Calculations on a (101)-oriented YFeB surface (P4/nmm) (film 12.7 angstroms in thickness) with PBEsol+DMFT yield a theoretical E_gap of 0.00 eV.
With rMS-RPBEl, we obtain for a (111)-oriented Cu3Sn surface (Pm-3m) (film 6.6 angstroms in thickness) (remark: doubtful) a DOS within ~0.2 eV of EF of 0.315 states/eV per atom.